* gas-phase ligand exchange PtH2(MeCp)(CH3) + BH3 → PtH3(MeCp) + BH2CH3: PBE0-D3(BJ)//ωB97X-D3(BJ) (remark: not checked against measurements) enthalpy barrier at 298 K with respect to the free reactants on the singlet potential energy surface 47.3 kJ/mol
* the gas-phase abstraction Ir(EtCp)(CO)2 + O → Ir(cyclo[C(CH2CH2)CHCHCHCH])(CO)2 + OH: ωB97M-V//ωB97X-D3(BJ) (remark: this method missed its lab check on activation energies; the saddle lies below the separated products) ΔH‡(298 K) relative to separated reactants on the triplet surface -18.0 kJ/mol
* the gas-phase protolysis SiF4 + CH3CH2OH → SiF3OCH2CH3 + HF: r2SCAN-D4//ωB97X-D3(BJ) (remark: the same calculation in ωB97M-V missed its lab check on activation energies) enthalpy barrier at 298 K with respect to the free reactants on the singlet potential energy surface 60.4 kJ/mol
* oxidative addition reaction Ru(CH2CHCH2)2 + CH3CH2I → Ru(CH2CHCH2)2(C2H5)I in the gas phase: ωB97M-V//ωB97X-D3(BJ) (remark: this method missed its lab check on activation energies; part of the path wasn't followed, so the barrier may be higher; backside and radical paths weren't searched) enthalpy barrier at 298 K with respect to the free reactants on the singlet potential energy surface -41.9 kJ/mol
* gas-phase abstraction Ru(acac)2(CO)2 + CH3 → Ru(CH3C(O)CHC(CH2)O)(acac)(CO)2 + CH4, acac: acetylacetonate: ωB97M-V//ωB97X-D3(BJ) (remark: this method missed its lab check on activation energies) activation enthalpy at 298 K relative to the separated reactants on the doublet surface 37.2 kJ/mol
* the gas-phase silylation NbI5 + SiH2Cl2 → Nb(SiHCl2)I4 + HI: r2SCAN-D4//ωB97X-D3(BJ) (remark: not checked against measurements) enthalpy barrier at 298 K with respect to the free reactants on the singlet potential energy surface 91.5 kJ/mol
* gas-phase abstraction Al(CH3CH(CH3)O)(CH3)2 + NH2 → Al(CH3CH(CH3)O)(CH2)(CH3) + NH3: ωB97M-V//ωB97X-D3(BJ) (remark: this method missed its lab check on activation energies) activation enthalpy at 298 K relative to the separated reactants on the doublet surface -24.3 kJ/mol
* bimolecular gas-phase abstraction step CF3 + SiH(CH3)3 → CHF3 + Si(CH3)3: PBE0-D3(BJ)//ωB97X-D3(BJ) (remark: the same calculation in ωB97M-V missed its lab check on activation energies) activation enthalpy at 298 K relative to the separated reactants on the doublet surface 2.9 kJ/mol
* gas-phase formation of Mo(OH)4F2 and HF from Mo(OH)3F3 and H2O by protonolysis: r2SCAN-D4//ωB97X-D3(BJ) (remark: the same calculation in ωB97M-V missed its lab check on activation energies) enthalpy barrier at 298 K with respect to the free reactants on the singlet potential energy surface 33.0 kJ/mol
* gas-phase oxidative addition Rh(EtCp) + H2O → RhH(EtCp)(OH): PW6B95-D3(BJ)//ωB97X-D3(BJ) (remark: the same calculation in ωB97M-V missed its lab check on activation energies) ΔH‡(298 K) relative to separated reactants on the triplet surface 45.2 kJ/mol
* gas-phase ligand-exchange reaction WCl5 + GeH4 → WHCl4 + GeH3Cl: PBE0-D3(BJ)//ωB97X-D3(BJ) (remark: not checked against measurements; strong spin-orbit coupling is left out) activation enthalpy at 298 K relative to the separated reactants on the doublet surface 64.0 kJ/mol
* gas-phase ligand-exchange reaction Si(CH3)2(OCH3)2 + Al(CH3)3 → Si(CH3)3(OCH3) + Al(CH3O)(CH3)2: PW6B95-D3(BJ)//ωB97X-D3(BJ) (remark: not checked against measurements) enthalpy barrier at 298 K with respect to the free reactants on the singlet potential energy surface 30.0 kJ/mol
* homogeneous gas-phase silylation step Ti(CH3)Cl3 + SiHCl3 → Ti(SiCl3)Cl3 + CH4: PBE0-D3(BJ)//ωB97X-D3(BJ) (remark: not checked against measurements) enthalpy barrier at 298 K with respect to the free reactants on the singlet potential energy surface 99.3 kJ/mol
* gas-phase ligand exchange Cp2WH2 + BCl3 → Cp2W(H)Cl + BHCl2: PBE0-D3(BJ)//ωB97X-D3(BJ) (remark: not checked against measurements) enthalpy barrier at 298 K with respect to the free reactants on the singlet potential energy surface 41.9 kJ/mol
* protolysis reaction GaF3(g) + CH3C(O)OH(g) → Ga(CH3C(O)O)F2(g) + HF(g): ωB97M-V//ωB97X-D3(BJ) (remark: this method missed its lab check on activation energies; the saddle lies below the separated products) enthalpy barrier at 298 K with respect to the free reactants on the singlet potential energy surface -72.4 kJ/mol
* the gas-phase oxidative addition RhCl3 + HF → RhHCl3F: CCSD(T)//ωB97X-D3(BJ) (remark: the same calculation in ωB97M-V missed its lab check on activation energies; a ground state's spin is unsure; part of the path wasn't followed, so the barrier may be higher; its basis overbinds saddles with such heavy atoms, so the barrier is probably too low) ΔH‡(298 K) relative to separated reactants on the triplet surface 170.5 kJ/mol